With DFT-HSE06, we obtain for monoclinic Sc3Co6AlIn2 [C2/m, no. 12] a density of states N(E) averaged over approximately E_F ± 0.4 eV of 0.204 states/eV per atom.
With DFT-HSE06, we obtain for hexagonal ZrVB4 [P6/mmm, no. 191] ((2+2) SL) a density of states N(E) averaged over approximately E_F ± 0.4 eV of 0.206 states/eV per atom.